r²SCAN predicts that Li2NbO3 [Immm, orthorhombic] has a Nb 4d contribution to N(E_F) in states per eV per Nb atom of 1.02 and an O 2p contribution to N(E_F) in states per eV per O atom of 0.092. r²SCAN predicts that LaNb2Ru2 [I4/mmm, tetragonal] has a La 5d contribution to N(E_F) in states per eV per La atom of 0.65, a La 4f contribution to N(E_F) in states per eV per La atom of 0.069, a Nb 4d contribution to N(E_F) in states per eV per Nb atom of 0.86 and a Ru 4d contribution to N(E_F) in states per eV per Ru atom of 0.45. r²SCAN predicts that La2Pt6ZnB [R-3m, rhombohedral] has a La 5d contribution to N(E_F) in states per eV per La atom of 0.34, a La 4f contribution to N(E_F) in states per eV per La atom of 0.035, a Pt 5d contribution to N(E_F) in states per eV per Pt atom of 0.13, a Zn 3d contribution to N(E_F) in states per eV per Zn atom of 0.007 and a B 2p contribution to N(E_F) in states per eV per B atom of 0.23. r²SCAN predicts that Ni2Cu7Zn3 [I4/mmm, tetragonal] has a Ni 3d contribution to N(E_F) in states per eV per Ni atom of 0.68, a Cu 3d contribution to N(E_F) in states per eV per Cu atom of 0.093 and a Zn 3d contribution to N(E_F) in states per eV per Zn atom of 0.011. r²SCAN predicts that HoNi4Au [F-43m, cubic] has a Ho 5d contribution to N(E_F) in states per eV per Ho atom of 0.45, a Ni 3d contribution to N(E_F) in states per eV per Ni atom of 0.98 and an Au 5d contribution to N(E_F) in states per eV per Au atom of 0.086. r²SCAN gives Zr4Ir2In5 [P2/m] a Zr 4d contribution to N(E_F) in states per eV per Zr atom of 0.49, an Ir 5d contribution to N(E_F) in states per eV per Ir atom of 0.37, an In 5s contribution to N(E_F) in states per eV per In atom of 0.029 and an In 5p contribution to N(E_F) in states per eV per In atom of 0.18. r²SCAN predicts that Sr2Rh2Ge [C2/c, monoclinic] has a Sr 4d contribution to N(E_F) in states per eV per Sr atom of 0.32, a Rh 4d contribution to N(E_F) in states per eV per Rh atom of 0.61, a Ge 4s contribution to N(E_F) in states per eV per Ge atom of 0.046 and a Ge 4p contribution to N(E_F) in states per eV per Ge atom of 0.74. r²SCAN gives Ag2In [I4/mmm, tetragonal] an Ag 4d contribution to N(E_F) in states per eV per Ag atom of 0.043, an In 5s contribution to N(E_F) in states per eV per In atom of 0.14 and an In 5p contribution to N(E_F) in states per eV per In atom of 0.38. r²SCAN gives Y2Fe3Ni [R-3m, rhombohedral] an Y 4d contribution to N(E_F) in states per eV per Y atom of 0.40, a Fe 3d contribution to N(E_F) in states per eV per Fe atom of 0.75 and a Ni 3d contribution to N(E_F) in states per eV per Ni atom of 0.49. r²SCAN predicts that Ca6AuIn3 [P21/m, monoclinic] has a Ca 3d contribution to N(E_F) in states per eV per Ca atom of 0.32, an Au 5d contribution to N(E_F) in states per eV per Au atom of 0.047, an In 5s contribution to N(E_F) in states per eV per In atom of 0.020 and an In 5p contribution to N(E_F) in states per eV per In atom of 0.24. r²SCAN gives Ag9In2Sn [P4/mmm, tetragonal] an Ag 4d contribution to N(E_F) in states per eV per Ag atom of 0.050, an In 5s contribution to N(E_F) in states per eV per In atom of 0.12, an In 5p contribution to N(E_F) in states per eV per In atom of 0.53, a Sn 5s contribution to N(E_F) in states per eV per Sn atom of 0.10 and a Sn 5p contribution to N(E_F) in states per eV per Sn atom of 0.61. r²SCAN gives SrCu6Sn2 [P4/mmm, tetragonal] a Sr 4d contribution to N(E_F) in states per eV per Sr atom of 0.38, a Cu 3d contribution to N(E_F) in states per eV per Cu atom of 0.099, a Sn 5s contribution to N(E_F) in states per eV per Sn atom of 0.050 and a Sn 5p contribution to N(E_F) in states per eV per Sn atom of 0.43.